LiSm3SiS7 (space group P63, hexagonal); r2SCAN, of the electrons alone, at long wavelengths; linear birefringence: 0.003; optical index n: 2.547
Cs3Ge3SbCl12 (space group R3m, rhombohedral); r2SCAN, of the electrons alone, at long wavelengths; linear birefringence: 0.078; optical index n: 1.970
beta-As2Te3 (space group R-3m); r2SCAN, of the electrons alone, at long wavelengths; linear birefringence: 2.111; optical index n: 7.017; vs experiment: As2Te3 (phase not stated): refractive index 3.8 (film, wavelength 1-8 um)
CsNi2Se3 (space group R-3m, rhombohedral); r2SCAN, of the electrons alone, at long wavelengths; linear birefringence: 1.808; optical index n: 3.540
CaCuP (space group P63/mmc, hexagonal); HSE06, of the electrons alone, at long wavelengths; linear birefringence: 0.301; optical index n: 3.150
K2(BF4)F (space group P21/c, monoclinic); r2SCAN, of the electrons alone, at long wavelengths; linear birefringence: 0.008; optical index n: 1.375
LuScW2N6 (space group Pc, monoclinic); r2SCAN, of the electrons alone, at long wavelengths; linear birefringence: 0.181; optical index n: 3.491
NaPF6 (space group P63, hexagonal); r2SCAN, of the electrons alone, at long wavelengths; linear birefringence: 0.006; optical index n: 1.293
NbCl5 (space group I4/m, tetragonal); r2SCAN, of the electrons alone; linear birefringence: 0.092; optical index n: 2.083
TlInBr2 (space group Fm-3m, cubic); r2SCAN, of the electrons alone, at long wavelengths; linear birefringence: 0.000; optical index n: 2.528
HgMo3Se6 (space group P-6m2); r2SCAN, of the electrons alone, at long wavelengths; linear birefringence: 1.300; optical index n: 3.677
3R beta-CuSCN; r2SCAN, of the electrons alone; linear birefringence: 0.568; optical index n: 2.159
ZnInSbTe (space group R3m, rhombohedral); r2SCAN, of the electrons alone, at long wavelengths; linear birefringence: 0.058; optical index n: 3.279
K2AuBi (space group Cmcm, orthorhombic); r2SCAN, of the electrons alone, at long wavelengths; linear birefringence: 0.837; optical index n: 2.846
Na2ZrSe3 (space group C2/m, monoclinic); r2SCAN, of the electrons alone, at long wavelengths; linear birefringence: 0.443; optical index n: 2.570
TlAgTe (space group Pnma, orthorhombic); r2SCAN, of the electrons alone, at long wavelengths; linear birefringence: 0.328; optical index n: 3.914